compound & space group & method & remark & magnetic moment per atom [Bohr magnetons per atom] \\
\hline
LiNb2O5 & P21/c & r2SCANh & - & 0.00 \\
Ag6GeO4(SO4) & No. 141 & r²SCAN & - & 0.00 \\
MnIrCl6 & No. 5 & r²SCAN & the magnetic order is undecided & 0.50 \\
ScGaTe3 & Cmc21 & HSE06+D3 & - & 0.00 \\